Simulation summary

r²SCAN gives Hf substituting for Al (Hf_Al) in tetragonal copper dialuminide (I4/mcm) a local magnetic moment on Hf of 0.0 μB, an Ω_rel of 6.1 Å³, a nearest Hf–Cu separation of 2.75 Å and a nearest Hf–Al separation of 2.80 Å.
r²SCAN predicts that substitutional O paired with substitutional Al (O_C–Al_C) in cubic carbon (Fd-3m) (most stable configuration of each charge state) has a charge-state transition level (+1/0) referenced to the VBM of 0.52 eV, a ∂(ε(+1/0) − E_VBM)/∂P of 6 meV/GPa and a pressure coefficient of the (+1/0) transition level relative to the conduction band, as depth below the CBM of 0 meV/GPa.